Calculated properties

Compound, Symmetry, Case, Method, Remark, Result, experiment
Sr6ZrSe8, "Fm-3m, cubic", -, r²SCAN+rVV10, -, net moment 0.00 μB/atom, -
dimorphite (As4S3), Pnma, -, r²SCAN+rVV10, -, shear modulus 7 GPa; Young's modulus 17 GPa, -
Al2CTe (102) surface, "I-42d, tetragonal", -, r²SCAN+rVV10, -, surface energy 1.26 J/m2, -
TiFeNi6, "P4/mmm, tetragonal", -, r2SCAN, -, largest atomic moment 3.30 μB; magnetisation 0.69 T; size of the spin polarisation at Fermi level 69 %; lead of parallel spins over the best other order 109 meV per magnetic atom, -
titanium diantimonide (TiSb2), "I4/mcm, tetragonal", -, r2SCAN, -, calculated band gap 0.00 eV, -
LaPtSi2 (150) surface, "Cmcm, orthorhombic", -, r2SCAN, -, surface energy 1.30 J/m2, -
Ca2ZrO4, "Pbam, orthorhombic", -, "diffusion Monte Carlo on cohesion (with LDA's fixed nodes, against r²SCAN)", -, correction by diffusion Monte Carlo to the cohesive energy 0.00 eV per atom, -
tetragonal CrB, I41/amd, -, r2SCAN, the magnetic order is undecided, net moment 0.00 μB/atom, -
HfTa3N6, "P2_1/m, monoclinic", -, r2SCAN, -, energy of formation -1.37 eV/atom, -
Li2SrSiO4, I-42m, -, r2SCAN, -, volume 11.1 Å³/atom, -
Ba4Ga3Si, "Pmm2, orthorhombic", -, r2SCAN, -, bulk modulus 25 GPa, -
In2BiP, "I-42d, tetragonal", -, r²SCAN+rVV10, -, shear modulus 24 GPa; Young's modulus 62 GPa, -
HfNi2B2, "C2/c, monoclinic", -, r2SCAN, -, volume 10.4 Å³/atom, -
Hf2Co (100) surface, "Fd-3m, cubic", non-spin-polarized, r2SCAN, -, surface energy 2.07 J/m2, -
hexagonal dicobalt germanide, -, "j: 0.0, double counting: fixed, bands: pbesol, kelvin: 600", "PBEsol+DMFT at 600 K with J = 0 eV and a fixed double counting, paramagnetic", -, "paramagnet's gap by DMFT 0.0 eV; mass enhancement by DMFT 1.50; electronic heat capacity coefficient γ by DMFT, per formula unit 13.5 mJ/(mol K²); paramagnet's largest lasting local moment along one axis by DMFT 0.20 μB; largest instantaneous local moment along one axis by DMFT 1.29 μB", "Co2Ge (hexagonal, P63/mmc): band gap 0 eV (metallic, no gap)"
ordered Ba0.5Sr0.5Fe2O4, "P-31m, trigonal", element: Fe, PBEsol+U+V (U and V by linear response), -, band gap by PBEsol+U+V 3.80 eV, -